Computed values

NaAlP2Se6, neutral Al-on-Na antisite in a sheet, 40-atom cell, from the pure elements | r2SCAN+D4 (remark: doubtful: it includes the strain energy of another functional's geometry) | formation enthalpy: 2.99 eV
TiNbCAs (space group No. 164), neutral point defect C_{As}, pure-element reservoirs, 32-atom supercell | rev-vdW-DF2 (remark: doubtful: it includes the strain energy of another functional's geometry) | formation enthalpy: 2.48 eV
barium tetrafluorobromate (space group No. 82), neutral point defect V_{F} (site 1 of 4), pure-element reservoirs, 44-atom supercell | vdW-DF2 (remark: doubtful: it includes the strain energy of another functional's geometry) | formation enthalpy: 2.27 eV
ZrTiO4 (space group I41md), neutral Zr vacancy, 36-atom cell, from the pure elements | GGA-PBEsol | formation enthalpy: 16.48 eV
TaVMn2Ir2Al2 (space group No. 115), neutral point defect Mn_{V}, pure-element reservoirs, 32-atom supercell | r²SCAN (remark: doubtful) | formation enthalpy: 0.62 eV
PtGaAl4 (space group No. 70), neutral point defect Pt_{i}, pure-element reservoirs, 24-atom supercell | WC (remark: doubtful: it includes the strain energy of another functional's geometry) | formation enthalpy: -0.69 eV
In2Ga2S3Se (space group R3m), neutral O interstitial, 32-atom cell, from the pure elements | rVV10 | formation enthalpy: -0.35 eV
HfCu2Al (space group No. 194), neutral point defect Al_{Hf}, pure-element reservoirs, 32-atom supercell | HSE (remark: doubtful: it includes the strain energy of another functional's geometry) | formation enthalpy: 1.26 eV